Ni₂CuTe₃ (P2₁/m) by r2SCAN+rVV10 → nearest neighbours (Ni–Te) 2.41 Å, nearest neighbours (Cu–Te) 2.52 Å
AlFe₂Zr₆ (Immm) by r2SCAN meta-GGA → largest spin moment within a sphere 1.92 μB
GaRhRuFe (F4̄3m) by r2SCAN meta-GGA → volume 13.3 Å³ per atom
Zr₃C₂ (C2/m) by r2SCAN meta-GGA → unscreened plasma energy of free electrons 3.49 eV, least unscreened plasma energy over polarisations 2.91 eV, lowest plasmon 16.85 eV, sunlight absorbed by an opaque piece 53 %, daylight through a 10 nm film 33 %, width of hyperbolic range 0.00 eV